Computed values

| Crystal | Symmetry | Functional | Atomic volume [Å3/atom] |
|---|---|---|---|
| CaTlInBrCl3 | Cm | optPBE-vdW | 32.0 |
| SrHe2TiF6 | Fm-3m | DFT (r2SCAN) | 15.8 |